Simulation summary

An atomically thin sheet of 1T-SnSSe (5 ML) was studied in DFT-LDA (remark: doubtful), where its ionization potential equals 6.6 eV.
Si substituting for Ga (4-fold site) in SrRh2Ga2 [Cmme] (1 in 12) was studied in r²SCAN, where its substitution energy E_sub equals -0.3 eV.
An atomically thin sheet of WMoS3Se [Pmn2_1, #31] (2 ML) was studied in HSE06+D3, where its theoretical Eg (direct) equals 1.915 eV.
A (110) film of La3PdZn (about 10 Å thick (on the ordered crystal's own axes), with Nd for the outermost La) was studied in GGA-PBEsol, where its work function equals 2.9 eV.
a Nb2V2CN3(11-20) slab [P3m1, #156] (slab thickness = 5.8 Å) was studied in PBEsol+DMFT, where its largest long-lived d-shell local moment in the paramagnetic state equals 1.552 μ_B and its instantaneous d-shell moment (maximum over sites) equals 2.262 μ_B.
Within MEAM (force field), a MnFe3Co(100) slab [Imm2, #44] (slab thickness = 6.0 Å) is found to have a specific surface energy of 2.1 J m⁻².
Within PBEsol+SOC, a LaRuFeP2(100) slab [I-4m2, #119] (slab thickness = 3.9 Å) is found to have a total magnetic moment per atom of 0.4 μB/atom.
The (101) surface of BaAg4Zn4 [I4/m] (8.1 Å film) was studied in SG4 (remark: doubtful: it includes the strain energy of another functional's geometry), where its specific surface energy equals 0.9 J m⁻².
Neutral Li_i in TiBiAl2O6 [R3, #146] (40-atom simulation cell) was studied in r²SCAN, where its largest host-atom relaxation distance equals 0.272 Å.
Within HSE, C_N in Ti3GeN2 [P6_3/mmc, #194] (sublattice concentration 1/16) is found to have an average DOS within approximately ±0.4 eV of the Fermi level of 0.324 states/eV per atom.
Within optB88-vdW, a neutral Zn-on-Mg antisite in MgZnHfO4 [Imma] (28-atom cell, from the pure elements) (remark: doubtful: it includes the strain energy of another functional's geometry) is found to have a formation enthalpy of 3.0 eV.
Sr3TiCr2O9 [P3m1, #156] was studied in r²SCAN, where its average DOS within approximately ±0.4 eV of the Fermi level equals 0.404 states/eV per atom and its maximum spin magnetic moment on a single atom equals 1.906 μ_B.